DFT results

transition-state theory on r2SCAN+rVV10 gives the etch step CH2F2(g) → CH2F (on 1 As) + F (on 1 Ga) (CH2F2 breaking its C-F bond) on adsorbate-free GaAs(110) (lateral cell size: 1.35 nm²) (remark: not checked against measurements) a base-10 logarithm of the reaction rate in s⁻¹ per unoccupied site, starting from the gaseous reactant at 1 Torr and 25 °C of -6.4, a base-10 logarithm of the reaction rate in s⁻¹ per unoccupied site, starting from the gaseous reactant at 1 Torr and 250 °C of -2.9, a base-10 logarithm of the reaction rate in s⁻¹ per unoccupied site, starting from the gaseous reactant at 1 Torr and 600 °C of -0.8, a log10(k/s⁻¹) for barrier crossing from the adsorbed state at 25 °C of -1.7, a log10(k/s⁻¹) for barrier crossing from the adsorbed state at 250 °C of 4.1 and a log10(k/s⁻¹) for barrier crossing from the adsorbed state at 600 °C of 7.2.